[LAK] intermetallic LaZnAl in C2/m: density of states within about 0.2 eV of the Fermi energy = 0.667 states/eV per atom
[mBEEF] intermetallic CaLaAgGa in F-43m: density of states within about 0.2 eV of the Fermi energy = 0.631 states/eV per atom, mean carrier speed at the Fermi energy = 4.669 10⁵ m/s